First-principles data

Calculations on monoclinic B1 Mn1 O3 (C2/c) with r²SCAN+U yield a vibrational free energy F_vib at T = 50 K of 101 meV/atom, a vibrational free energy F_vib at T = 100 K of 100 meV/atom, a vibrational free energy F_vib at T = 200 K of 95 meV/atom, a vibrational free energy F_vib at T = 298 K of 85 meV/atom, a vibrational free energy F_vib at T = 600 K of 22 meV/atom and a vibrational free energy F_vib at T = 1000 K of -111 meV/atom.